formula  symmetry  case  theory  remark  result  experiment
Ruddlesden-Popper MnSr2O4  -  (100) in-plane biaxial strain of -1.2%  hybrid DFT (HSE06)  not the ground state  max. atomic spin moment ms 2.633 Bohr magnetons; E(ε) − E(0) 3.544 meV/atom; mean in-plane stress σ∥ (positive = tensile) -3.810 GPa  unstrained MnSr2O4 (K2NiF4 type, I4/mmm): ordered moment = 2.42 μB (for Mn, along c, neutron diffraction)
Fe2SrO6  P-31m  in the unit cell of SrRu2O6  DFT (r2SCAN)  -  max. atomic spin moment ms 2.627 Bohr magnetons  -
CeZrPd2Sb2  C2/m  +3% uniaxial strain along [11-20], other dimensions held  hybrid DFT (HSE06)  -  max. atomic spin moment ms 0.996 Bohr magnetons  -
L12 Pt3Ni  -  -  MN15-L  -  max. atomic spin moment ms 0.007 Bohr magnetons  -
1T-VSe2  -  under +3% shear between [1-100] and [11-20]  HISS  doubtful: the cells may be in different spin or electronic states, so their differences needn't come from the stated change  max. atomic spin moment ms 1.521 Bohr magnetons  -
Mn2CaAs2  P21/m  -  hybrid DFT (HSE06)  doubtful: it relaxed to a cell whose proportions differ from the given one's by over 8%  max. atomic spin moment ms 4.606 Bohr magnetons  -
LiRuF6  P312  -1.2% biaxial strain in the (0001) plane  MS2  -  max. atomic spin moment ms 2.124 Bohr magnetons  -
NiO  R-3m  -1% uniaxial strain along [1-100]  mBEEF  -  max. atomic spin moment ms 1.569 Bohr magnetons; E(ε) − E(0) 1.121 meV/atom; axial stress under uniaxial loading (tensile positive) -2.371 GPa  unstrained NiO (rhombohedral, R-3m): ordered moment = 2 μB (for Ni, neutron diffraction)
VCsF3  Pm-3m  -  r2SCAN+D3(BJ)  -  max. atomic spin moment ms 2.456 Bohr magnetons  -
Mn2Sr2OTe2F2  I4/mmm  uniaxially strained by -1.5% along [110]  DFT (PBEsol)  -  max. atomic spin moment ms 3.722 Bohr magnetons; E(ε) − E(0) 1.141 meV/atom; axial stress under uniaxial loading (tensile positive) -1.293 GPa  -
SnCr2MgO6  R3  -  DFT (PBEsol)  -  max. atomic spin moment ms 2.535 Bohr magnetons  -
AlCuCsF6  C2  in the unit cell of CsAgAlF6  PBEsol+D3  -  max. atomic spin moment ms 0.709 Bohr magnetons  -